DFT results

InBr (Cmcm), (010) surface / r²SCAN+rVV10 / ionization potential: 4.42 eV
AlCdSbSe (R3m, #160) / DFT-r2SCAN / density ρ: 4.88 g/cm3 / energy relative to competing phases: -26 meV/atom / E_coh: 2.98 eV atom⁻¹
CFe2ScSi(102) (Cmcm, #63) / PET-MAD, on structures that it relaxed and DFT didn't (remark: on (102), O next to Sc, H to Fe) / H2O dissociation final-state energy E_FS (adjacent fragments, ML potential energies and geometries): -0.56 eV
AlCOSc(01-12) (R-3m, #166) / the study of adsorption in HSE06 (starting from r²SCAN's structures) (remark: at this coverage) / energy of hydrogen adsorption with the Heyd–Scuseria–Ernzerhof (HSE06) functional: -0.18 eV